HSE06 on r2SCAN geometries predicts that an O atom (neighbours Ga at 1.85 Å (which has 4 O), Zn at 2.05 Å (4 O), In at 2.20 Å (5 O), Zn at 2.26 Å (4 O); 2.93 Å from the defect) at an O vacancy holding one H (charge +1; as H on metal; the missing O was bonded to 2 Ga and 1 Zn; nearest metals Ga at 1.9 Å, Zn at 2.4 Å, Ga at 2.9 Å, Ga at 3.0 Å and In at 3.5 Å) in InGaZnO4 with an amorphous structure (remark: such values missed their lab check; a learned potential made the glass) has an oxygen-17 quadrupolar coupling C_Q of -1.71 MHz and an electric-field-gradient (EFG) asymmetry η of 0.19.
LAK on r2SCAN geometries predicts that an O atom (bonded to 1 In, 1 Ga and 2 Zn; 3.32 Å from the defect) at an O vacancy (charge +2; the missing O was bonded to 2 In and 1 Zn; nearest metals Zn at 2.0 Å, In at 2.4 Å, In at 2.6 Å, In at 3.1 Å and Zn at 3.1 Å) in amorphous InGaZnO_x (In/Ga/Zn molar ratio 4/2/3) (remark: such values missed their lab check; a learned potential made the glass) has an oxygen-17 quadrupolar coupling C_Q of -3.93 MHz.
HSE06 on r2SCAN geometries predicts that an O atom (bonded to 4 Ga at 1.97 to 2.12 Å) in amorphous InGaZnO_x (In/Ga/Zn molar ratio 1/4/1) (quenched structure 2, no defects) (remark: such values missed their lab check; a learned potential made the glass) has an oxygen-17 quadrupolar coupling C_Q of 4.16 MHz.
r2SCAN gives an O atom (bonded to 2 In and 2 Zn; 3.83 Å from the defect) at interstitial H (charge -1; as a hydroxyl; nearest metals Zn at 2.4 Å, Ga at 2.5 Å, Zn at 2.6 Å, In at 2.8 Å and In at 3.0 Å) in amorphous InGaZnO_x (In/Ga/Zn molar ratio 5/1/6) (remark: such values missed their lab check; a learned potential made the glass; it may ionize in a larger cell; metals trap two of the electrons, and in HSE06 such forms are almost never as stable as charge +1) an oxygen-17 quadrupolar coupling C_Q of 2.08 MHz and an electric-field-gradient (EFG) asymmetry η of 0.25.
r2SCAN gives an O atom (bonded to 2 In and 2 Ga; 2.66 Å from the defect) at interstitial H (charge -1; as H on metal; nearest metals Ga at 1.7 Å, In at 2.3 Å, Ga at 2.5 Å, In at 2.8 Å and In at 3.1 Å) in a-In-Ga-O (cation ratio In:Ga = 1:5) (remark: such values missed their lab check; a learned potential made the glass; usually not the lowest form at this charge) an oxygen-17 quadrupolar coupling C_Q of -2.36 MHz and an electric-field-gradient (EFG) asymmetry η of 0.48.
r2SCAN gives an O atom (bonded to 3 In; to 4 In without the defect; 1.92 Å from the defect) at interstitial H (charge -1; as a hydroxyl; nearest metals In at 2.6 Å, In at 2.6 Å, In at 2.6 Å, In at 2.8 Å and In at 3.1 Å) in amorphous In-Ga oxide (In:Ga = 3:1) (remark: such values missed their lab check; a learned potential made the glass; it may ionize in a larger cell; metals trap two of the electrons, and in HSE06 such forms are almost never as stable as charge +1; includes a lasting rearrangement of the glass; the sign means little, as η is near 1) an oxygen-17 quadrupolar coupling C_Q of -3.30 MHz and an electric-field-gradient (EFG) asymmetry η of 0.96.
r2SCAN predicts that an O atom (bonded to 2 In and 2 Zn; 3.75 Å from the defect) at an O vacancy (charge +2; the missing O was bonded to 2 In and 1 Zn; nearest metals Zn at 2.0 Å, In at 2.4 Å, In at 2.5 Å, In at 3.4 Å and In at 3.5 Å) in amorphous InGaZnO_x (In/Ga/Zn molar ratio 5/1/3) (remark: such values missed their lab check; a learned potential made the glass) has an oxygen-17 quadrupolar coupling C_Q of -2.15 MHz and an electric-field-gradient (EFG) asymmetry η of 0.81.
r2SCAN predicts that an O atom (bonded to 2 Ga and 1 Zn; 3.69 Å from the defect) at an O vacancy holding two H (charge 0; as two H on metals; the missing O was bonded to 1 Ga and 3 Zn; nearest metals Ga at 1.8 Å, Zn at 2.0 Å, Zn at 2.2 Å, Zn at 2.2 Å and Ga at 3.0 Å) in amorphous InGaZnO_x (In/Ga/Zn molar ratio 1/3/2) (remark: such values missed their lab check; a learned potential made the glass) has an oxygen-17 quadrupolar coupling C_Q of 4.71 MHz and an electric-field-gradient (EFG) asymmetry η of 0.73.
r2SCAN predicts that an O atom (bonded to 2 In and 2 Zn; 2.71 Å from the defect) at an O vacancy holding one H (charge +1; as H on metal; the missing O was bonded to 2 In, 1 Ga and 1 Zn; nearest metals Zn at 1.8 Å, In at 2.0 Å, In at 2.1 Å, Ga at 2.8 Å and Ga at 3.5 Å) in amorphous InGaZnO_x (In/Ga/Zn molar ratio 3/1/2) (remark: such values missed their lab check; a learned potential made the glass) has an oxygen-17 quadrupolar coupling C_Q of 1.95 MHz and an electric-field-gradient (EFG) asymmetry η of 0.88.
r2SCAN with semicore states gives an O atom (bonded to 1 In and 2 Ga at 1.81 to 2.21 Å) in a-In-Ga-O (cation ratio In:Ga = 1:1) (quenched structure 4, no defects) (remark: such values missed their lab check; a learned potential made the glass) an oxygen-17 quadrupolar coupling C_Q of 4.92 MHz.
LAK on r2SCAN geometries gives an O atom (bonded to 2 Ga and 1 Zn at 1.80 to 1.96 Å) in a-Ga-Zn-O (cation ratio Ga:Zn = 1:5) (quenched structure 1, no defects) (remark: such values missed their lab check; a learned potential made the glass) an oxygen-17 quadrupolar coupling C_Q of 4.92 MHz.
HSE06 on r2SCAN geometries predicts that an O atom (bonded to 1 Ga and 3 Zn; 3.49 Å from the defect) at an O vacancy holding one H (charge -1; as H on metal; the missing O was bonded to 2 Ga and 2 Zn; nearest metals Zn at 1.9 Å, Ga at 2.1 Å, Ga at 2.1 Å, Zn at 2.2 Å and Zn at 3.2 Å) in a-Ga-Zn-O (cation ratio Ga:Zn = 1:1) (remark: such values missed their lab check; a learned potential made the glass; metals trap two of the electrons, and in HSE06 such forms are almost never as stable as charge +1) has an oxygen-17 quadrupolar coupling C_Q of -2.20 MHz.
HSE06 on r2SCAN geometries predicts that an O atom (bonded to 3 In and 1 Ga at 1.87 to 2.40 Å) in amorphous InGaZnO_x (In/Ga/Zn molar ratio 3/2/1) (quenched structure 1, no defects) (remark: such values missed their lab check; a learned potential made the glass) has an oxygen-17 quadrupolar coupling C_Q of -2.64 MHz.
LAK on r2SCAN geometries gives an O atom (bonded to 2 In, 1 Ga and 1 Zn; 3.61 Å from the defect) at interstitial H (charge -1; as a hydroxyl; nearest metals Ga at 2.4 Å, In at 2.5 Å, Ga at 2.8 Å, Ga at 2.9 Å and In at 3.0 Å) in amorphous InGaZnO_x (In/Ga/Zn molar ratio 1/2/1) (remark: such values missed their lab check; a learned potential made the glass; it may ionize in a larger cell; metals trap two of the electrons, and in HSE06 such forms are almost never as stable as charge +1; includes a lasting rearrangement of the glass) an oxygen-17 quadrupolar coupling C_Q of -3.01 MHz.
HSE06 on r2SCAN geometries predicts that an O atom (bonded to 1 Ga and 3 Zn at 1.83 to 2.13 Å) in a-Ga-Zn-O (cation ratio Ga:Zn = 1:2) (quenched structure 2, no defects) (remark: such values missed their lab check; a learned potential made the glass) has an oxygen-17 quadrupolar coupling C_Q of 3.85 MHz.
LAK on r2SCAN geometries predicts that an O atom (bonded to 1 In and 3 Zn; 3.27 Å from the defect) at an O vacancy holding one H (charge +1; as H on metal; the missing O was bonded to 2 In and 2 Zn; nearest metals Zn at 1.9 Å, In at 2.1 Å, In at 2.3 Å, Zn at 2.9 Å and Zn at 3.5 Å) in a-In-Zn-O (cation ratio In:Zn = 1:2) (remark: such values missed their lab check; a learned potential made the glass) has an oxygen-17 quadrupolar coupling C_Q of 1.61 MHz.
HSE06 on r2SCAN geometries predicts that an O atom (bonded to 4 In at 2.10 to 2.36 Å) in amorphous In2O3 (defect-free, quenched sample 4) (remark: such values missed their lab check; a learned potential made the glass) has an oxygen-17 quadrupolar coupling C_Q of 2.71 MHz.
HSE06 on r2SCAN geometries predicts that an O atom (bonded to 2 In and 1 Ga; 2.41 Å from the defect) at interstitial H (charge -1; as a hydroxyl; nearest metals In at 2.4 Å, In at 2.7 Å, In at 2.7 Å, In at 2.8 Å and In at 3.0 Å) in a-In-Ga-O (cation ratio In:Ga = 1:2) (remark: such values missed their lab check; a learned potential made the glass; it may ionize in a larger cell; metals trap two of the electrons, and in HSE06 such forms are almost never as stable as charge +1; includes a lasting rearrangement of the glass) has an oxygen-17 quadrupolar coupling C_Q of 5.75 MHz.
LAK on r2SCAN geometries predicts that an O atom (bonded to 1 In and 2 Ga; 3.68 Å from the defect) at an O vacancy holding one H (charge -1; as H on metal; the missing O was bonded to 1 In, 1 Ga and 2 Zn; nearest metals In at 1.8 Å, Zn at 2.0 Å, Zn at 2.3 Å, Ga at 2.7 Å and Ga at 3.5 Å) in amorphous InGaZnO_x (In/Ga/Zn molar ratio 2/1/1) (remark: such values missed their lab check; a learned potential made the glass; it may ionize in a larger cell; metals trap two of the electrons, and in HSE06 such forms are almost never as stable as charge +1) has an oxygen-17 quadrupolar coupling C_Q of 3.36 MHz.
r2SCAN gives an O atom (bonded to 4 In at 2.11 to 2.26 Å) in amorphous InGaZnO_x (In/Ga/Zn molar ratio 10/1/1) (quenched structure 2, no defects) (remark: such values missed their lab check; a learned potential made the glass) an oxygen-17 quadrupolar coupling C_Q of -2.75 MHz and an electric-field-gradient (EFG) asymmetry η of 0.77.
LAK on r2SCAN geometries gives an O atom (bonded to 3 Ga; 3.83 Å from the defect) at interstitial H (charge -1; as a hydroxyl; nearest metals Ga at 2.5 Å, Ga at 2.6 Å, Ga at 2.6 Å, Ga at 2.7 Å and Ga at 3.0 Å) in amorphous Ga2O3 (remark: such values missed their lab check; a learned potential made the glass; metals trap two of the electrons, and in HSE06 such forms are almost never as stable as charge +1) an oxygen-17 quadrupolar coupling C_Q of 5.10 MHz.
HSE06 on r2SCAN geometries gives an O atom (bonded to 1 In and 2 Ga at 1.83 to 2.12 Å) in a-In-Ga-O (cation ratio In:Ga = 2:1) (quenched structure 2, no defects) (remark: such values missed their lab check; a learned potential made the glass) an oxygen-17 quadrupolar coupling C_Q of 6.02 MHz.
HSE06 on r2SCAN geometries gives an O atom (bonded to 2 In, 1 Ga and 1 Zn; 3.82 Å from the defect) at an O vacancy holding one H (charge +1; as H on metal; the missing O was bonded to 2 In, 1 Ga and 1 Zn; nearest metals Ga at 1.8 Å, In at 2.1 Å, Zn at 2.5 Å, In at 2.5 Å and In at 3.6 Å) in amorphous InGaZnO_x (In/Ga/Zn molar ratio 2/3/1) (remark: such values missed their lab check; a learned potential made the glass) an oxygen-17 quadrupolar coupling C_Q of 3.33 MHz.
HSE06 on r2SCAN geometries predicts that an O atom (bonded to 4 In; to 3 In without the defect; 2.73 Å from the defect) at an O vacancy (charge 0; the missing O was bonded to 4 In; nearest metals In at 1.8 Å, In at 2.0 Å, In at 2.8 Å, In at 2.8 Å and In at 3.7 Å) in a-In-Zn-O (cation ratio In:Zn = 5:1) (remark: such values missed their lab check; a learned potential made the glass; the structure isn't a minimum in HSE06; it may ionize in a larger cell; includes a lasting rearrangement of the glass; the sign means little, as η is near 1) has an oxygen-17 quadrupolar coupling C_Q of 4.36 MHz.